aqueous Si-Si cleavage reaction between HCl and the SiH₂(SiH₃)-SiH₃ cluster model of silicon, 3 further explicit waters, etchant at 1 mol/L, its parts already together, direct path with no adduct by ωB97M-V/SMD//B3LYP-D4 (remark: this method missed its lab check) → electronic complexation energy (reactant complex minus separated reactants) -19.9 kJ/mol, electronic energy of the transition state relative to the separated reactants (Si-Cl forms, Si-Si breaks and H transfer) 97.7 kJ/mol, electronic energy of the post-reactive complex measured from the reactants at infinite separation -70.4 kJ/mol